DFT results

Q: What does r²SCAN give for a TlPO3(012) slab in P212121, no. 19?
A: The surface formation energy is 0.20 J/m2.

Task: estimate the r2SCAN, intrinsic part, bands filled at 300 K result for RhH3 in P4/nmm, no. 129.
Answer: spin Hall conductivity (r2SCAN) 21 ħ/e S/cm and SHC for spin along the spin-current direction (r2SCAN) 17 ħ/e S/cm